Calculated properties

hybrid DFT (HSE06) gives a neutral In vacancy in Sc5In2Al [I4/mmm] (32-atom cell, from the pure elements) (remark: doubtful: it includes the strain energy of another functional's geometry) a ΔE_f of 2.35 eV.

SevenNet-l3i5 (machine-learned potential) predicts that neutral antisite Bi on the Zr sublattice (Bi_Zr) in ZrBi [No. 198] (32-atom cell, Zr-rich growth conditions) has a ΔE_f of 2.06 eV.

PET-OMAD-S (machine-learned potential) predicts that neutral interstitial H (H_i) in V5GaB2 [No. 140] (supercell size: 32 atoms, reference: pure elements) has a ΔE_f of -0.84 eV.

DFT (LDA) gives neutral antisite Pd on the Sn sublattice (Pd_Sn) (site 5 of 5) in PdAu2Cu4Sn5 [No. 156] (supercell size: 36 atoms, reference: pure elements) (remark: doubtful: it includes the strain energy of another functional's geometry) a ΔE_f of 0.64 eV.

r²SCAN+SOC predicts that a neutral missing As atom (v_As) in CaRhAsF [No. 129] (supercell size: 32 atoms, reference: pure elements) (remark: doubtful: it includes the strain energy of another functional's geometry) has a ΔE_f of 1.78 eV.

MACE-MPA-0 (machine-learned potential) gives neutral antisite Ti on the Mg sublattice (Ti_Mg) in Mg2TiSn [No. 123] (supercell size: 32 atoms, reference: pure elements) a ΔE_f of 0.00 eV.

PET-MAD-S 1.6 (machine-learned potential) predicts that a neutral Ga vacancy in Mg7In2Ga [P3m1] (70-atom cell, from the pure elements) has a ΔE_f of 1.36 eV.

hybrid DFT (HSE06) gives neutral antisite Sr on the Ba sublattice (Sr_Ba) (site 2 of 2) in Ba4SrTe5 [No. 166] (supercell size: 30 atoms, reference: pure elements) (remark: doubtful: it includes the strain energy of another functional's geometry) a ΔE_f of 0.28 eV.

MACE-MPA-0 (machine-learned potential) predicts that a neutral missing N atom (v_N) (site 1 of 3) in In4N3P [No. 6] (supercell size: 32 atoms, reference: pure elements) has a ΔE_f of 0.83 eV.

DFT (PBEsol) predicts that a neutral missing Te atom (v_Te) (site 4 of 5) in CdHg2Zn2Te5 [No. 8] (supercell size: 30 atoms, reference: pure elements) has a ΔE_f of 1.75 eV.

DFT (r2SCAN) predicts that neutral interstitial H (H_i) in SrPtO3 [No. 63] (supercell size: 30 atoms, reference: pure elements) has a ΔE_f of 0.71 eV.

hybrid DFT (HSE06) gives a neutral missing N atom (v_N) in K2NaAg3C6N6 [No. 162] (supercell size: 36 atoms, reference: pure elements) a ΔE_f of 5.58 eV.

SevenNet-l3i5 (machine-learned potential) gives a neutral missing W atom (v_W) (8-fold site) in Ta2W3Mo2 [No. 12] (supercell size: 28 atoms, reference: pure elements) a ΔE_f of 2.60 eV.

hybrid DFT (HSE06) predicts that neutral antisite Cd on the Zn sublattice (Cd_Zn) in Cd3ZnSe2Te2 [No. 25] (supercell size: 32 atoms, reference: pure elements) has a ΔE_f of 0.04 eV.

BEEF-vdW gives neutral interstitial C (C_i) in V2MoFe [No. 123] (supercell size: 32 atoms, reference: pure elements) (remark: doubtful: it includes the strain energy of another functional's geometry) a ΔE_f of -0.28 eV.

PET-OMat-S (machine-learned potential) gives a neutral missing Pt atom (v_Pt) in Sr3Pt4Zn4 [No. 121] (supercell size: 33 atoms, reference: pure elements) a ΔE_f of 1.25 eV.

DFT (r2SCAN) gives a neutral Se-on-S antisite in Y6PSe3S2 [C2/m] (36-atom cell, from the pure elements) a ΔE_f of 0.60 eV.

DFT (LDA) gives a neutral missing Au atom (v_Au) (site 2 of 4) in Ba2Au5Ge3 [No. 115] (supercell size: 30 atoms, reference: pure elements) (remark: doubtful: it includes the strain energy of another functional's geometry) a ΔE_f of 1.09 eV.

DFT (PBEsol) predicts that a neutral native Rb interstitial (Rb_i) in Rb2CN2 (rubidium carbodiimide) [No. 12] (supercell size: 35 atoms, reference: pure elements) has a ΔE_f of 2.98 eV.

PET-OMAD-S (machine-learned potential) gives a neutral Te vacancy in Pd2AuTe6 [P-31m] (27-atom cell, from the pure elements) a ΔE_f of 1.27 eV.

DFT (LDA) gives a neutral missing O atom (v_O) (site 1 of 3) in CaNb2O6 (calcium metaniobate) [No. 12] (supercell size: 36 atoms, reference: pure elements) (remark: doubtful: it includes the strain energy of another functional's geometry) a ΔE_f of 6.75 eV.

r²SCAN+rVV10 gives a neutral Sr-on-In antisite in SrPd4In [F-43m] (24-atom cell, from the pure elements) a ΔE_f of -0.69 eV.

r²SCAN+SOC gives a neutral missing Te atom (v_Te) (site 1 of 3) in a sheet of Hf2PtSe3Te3 (supercell size: 27 atoms, reference: pure elements) (remark: doubtful: it includes the strain energy of another functional's geometry) a ΔE_f of 1.12 eV.

r²SCAN+D3(BJ) gives a neutral missing Br atom (v_Br) (next to 2 Ca and 1 Hg) in Ca2HgBr6 [No. 12] (supercell size: 27 atoms, reference: pure elements) a ΔE_f of 2.94 eV.

DFT (r2SCAN) predicts that neutral antisite P on the In sublattice (P_In) (site 2 of 8) in In8P3As5 [No. 160] (supercell size: 48 atoms, reference: pure elements) has a ΔE_f of 2.62 eV.

DFT (r2SCAN) gives a neutral Pd-on-Ga antisite in Pd6CuGa [P4/mmm] (32-atom cell, from the pure elements) a ΔE_f of 1.46 eV.

r²SCAN-L predicts that neutral interstitial Cu (Cu_i) in Ga2AlBAs4 [No. 8] (supercell size: 48 atoms, reference: pure elements) (remark: doubtful: it includes the strain energy of another functional's geometry) has a ΔE_f of 1.91 eV.

DFT (r2SCAN) gives a neutral missing N atom (v_N) in Sc8C3N [No. 166] (supercell size: 48 atoms, reference: pure elements) a ΔE_f of 4.60 eV.

BEEF-vdW predicts that a neutral La interstitial in La2Cu6P3 [P31m] (33-atom cell, from the pure elements) (remark: doubtful: it includes the strain energy of another functional's geometry) has a ΔE_f of 4.31 eV.

DFT (PBEsol) predicts that a neutral missing Si atom (v_Si) (site 7 of 7) in GeSi7 [No. 31] (32-atom cell, Si-rich growth conditions) has a ΔE_f of 2.63 eV.

DFT (PBEsol) gives a neutral missing Au atom (v_Au) in BaCaAu2As2 [No. 164] (supercell size: 24 atoms, reference: pure elements) (remark: doubtful) a ΔE_f of 0.87 eV.

hybrid DFT (HSE06) gives a neutral Ga interstitial in Ba3Ga2 [P4/mbm] (30-atom cell, Ba-rich) (remark: doubtful: it includes the strain energy of another functional's geometry) a ΔE_f of 0.40 eV.